r²SCAN+rVV10 predicts that the reaction O-H* + SiH3(NsBu2) → O-SiH2(NsBu2)* + H2 (first ligand exchange; NsBu2 = di-sec-butylamido) on α-cristobalite SiO2(101) with 4.9 single silanols per nm² (1.63 nm² cell) (remark: charges from the smooth valence density) has a Bader charge of the reacting O atom at the transition state of -1.53 e and a Bader charge of the reacting Si atom at the transition state of 2.82 e.